r2SCAN run on (1 0 0)-oriented YIrPtSi2 surface (P4/nmm), 8.2-Å-thick slab finished: average DOS within approximately ±0.2 eV of the Fermi level = 0.497 states/eV per atom
LDA run on 1T-Ta2CS2 (P-3m1), sheet, 2 layers finished: average DOS within approximately ±0.2 eV of the Fermi level = 0.285 states/eV per atom
vdW-DF-cx run on (1 1 0)-oriented Pt2Au surface (I4/mmm), 9.9-Å-thick slab finished: average DOS within approximately ±0.2 eV of the Fermi level = 1.390 states/eV per atom
HISS run on (1 1 0)-oriented ScTi2Ru3 surface (P4/mmm), 8.7-Å-thick slab (remark: doubtful) finished: average DOS within approximately ±0.2 eV of the Fermi level = 0.448 states/eV per atom
HSE06 run on (0001)-oriented CdSb2 surface (P-3m1), 16.4-Å-thick slab finished: average DOS within approximately ±0.2 eV of the Fermi level = 0.465 states/eV per atom
LDA run on Y3AgZn2 (P4/mmm) finished: average DOS within approximately ±0.2 eV of the Fermi level = 0.994 states/eV per atom
HSE06 run on CrPdP (P-62m), (10-10) surface, 16.4 Å film finished: average DOS within approximately ±0.2 eV of the Fermi level = 0.192 states/eV per atom, spin polarisation in the vicinity of the Fermi level = 12.06 %, maximum atom-resolved spin moment = 3.585 Bohr magnetons
WC run on NiCu2Al2 (Cm) finished: average DOS within approximately ±0.2 eV of the Fermi level = 0.276 states/eV per atom
vdW-DF run on (0 1 0)-oriented IrCu surface (C2/m), 8.0-Å-thick slab finished: average DOS within approximately ±0.2 eV of the Fermi level = 1.017 states/eV per atom
HSE06 run on (0 0 1)-oriented LaAu4 surface (I4/mmm), 9.7-Å-thick slab finished: average DOS within approximately ±0.2 eV of the Fermi level = 0.297 states/eV per atom
r2SCAN+SOC run on BaAg2Al2 (P4/nmm), (100) surface, 6.9 Å film finished: average DOS within approximately ±0.2 eV of the Fermi level = 0.611 states/eV per atom
PBEsol run on (1 0 0)-oriented LaPdGeN surface (P4/nmm), 3.9-Å-thick slab (remark: doubtful) finished: average DOS within approximately ±0.2 eV of the Fermi level = 0.370 states/eV per atom